Crystal & Space group & Case & Functional & Remark & Result \\
\hline
Cu3ScAl2O6 (copper scandium aluminum oxide) & #12 & - & HSEsol & doubtful: it includes the strain energy of another functional's geometry & energy of mixing from CuAlO2 and CuScO2 in the R-3m structure 35.01 meV/atom \\
GaAl5P3Bi3 & #25 & - & DFT (PBEsol) & - & formation energy -0.2 eV per atom \\
Ca-La-Pd-Au compound CaLaPdAu & #38 & - & DFT (PBEsol) & without LO-TO splitting & highest zone-center phonon frequency 178 cm⁻¹ \\
Ba2TiPbO6 & Fm-3m & - & MACE-MPA-0 (machine-learned potential) & - & volume 15 Å³ per atom \\
Ga4Al2As5Sb & #156 & - & PBE0 & - & theoretical band gap 1.4 eV \\
NaBeSb (sodium beryllium antimonide) & #194 & - & MS2 & - & theoretical smallest direct gap 1.768 eV \\
V-Ni-Pd compound V4NiPd & #65 & -3% isotropic strain within the (001) plane & r2SCAN meta-GGA & - & density of states within about 0.2 eV of the Fermi level 0.992 states/eV per atom; energy relative to the unstrained cell 10.52 meV/atom; mean in-plane stress, positive in tension -3.861 GPa \\
SnHg3S4 (tin mercury sulfide) & #215 & - & PET-MAD-S 1.6 (machine-learned potential) & - & formation energy -0.2 eV per atom \\
Sc-Zr-Cu compound Sc3ZrCu2 & #123 & +2.4% isotropic strain within the (001) plane & r2SCAN+D3(BJ)+SOC & doubtful & energy relative to the unstrained cell 10.13 meV/atom \\
CsIF2 & #194 & - & WC & - & theoretical band gap 2.6 eV \\
YScCu2O2S2 & #99 & - & r2SCAN meta-GGA & - & density 5.153 g/cm³; mean distance to the nearest neighbour 2.244 Å; lattice constant a 3.720 Å; lattice constant c 8.313 Å; mean distance from the S site to its 4 nearest neighbours 2.390 Å \\
Ta-Cr-Mn compound TaCr2Mn & #216 & - & HSE06 hybrid DFT & - & density of states within about 0.2 eV of the Fermi level 0.297 states/eV per atom; mean Fermi velocity 3.279 10⁵ m/s; shear modulus (Hill average) 118.0 GPa; Young's modulus (Hill average) 307.5 GPa; elastic constant C11 512.5 GPa; elastic constant C12 132.9 GPa \\
NaZnIrH6 & F-43m & - & r2SCAN meta-GGA & - & density 6.316 g/cm³; mean distance to the nearest neighbour 1.813 Å; lattice constant a 6.705 Å; mean distance from the Zn site to its 12 nearest neighbours 2.371 Å \\
Yb-Hg-Sn compound YbHgSn & #186 & -2% isotropic strain within the (0001) plane & DFT (PBEsol) & - & volume 24 Å³ per atom \\
BeO & P42/mnm & +0.5% uniaxial strain along [001] & DFT (PBEsol) & - & energy relative to the unstrained cell 0.167 meV/atom; uniaxial stress, positive in tension 2.002 GPa \\
Y-Cu-Zn compound Y3CuZn2 & #164 & - & HSE06 hybrid DFT & without LO-TO splitting & highest zone-center phonon frequency 158 cm⁻¹ \\